SiOC(CH<sub>3</sub>)(CHC(CH<sub>3</sub>)(O)) on the Co/Si-terminated CoSi(100) surface
functional: rev-vdW-DF2
remark: some starts fell apart, so it may be short-lived
O–Si bond length in the adsorbate: 1.73 Å